Compound, Symmetry, Theory, Remark, Highest zone-center phonon [cm-1]
Na2TlInCl4, P2/m, r2SCAN, without LO-TO splitting, 174
MgAuZn2Se4, I-42m, r2SCAN, without LO-TO splitting, 290